First-principles data

Within rev-vdW-DF2, manganous chloride (C2/m, monoclinic) (under biaxial strain of -1.2% in the (001) plane) is found to have a length of lattice vector a of 6.230 Å, a b-axis length of 3.605 Å, a lattice parameter c of 6.216 Å, a density of 3.178 g/cm3, a mean nearest-neighbor separation of 2.513 Å and a min. Cl–1NN distance of 2.513 Å. Experimentally, unstrained MnCl2 (scacchite, R-3m) has a density of 3 g/cm³ (X-ray cell).
Within DFT (LDA), S3 Se1 Ta1 W1 (P3m1, trigonal) is found to have an E_f of -1.02 eV atom⁻¹.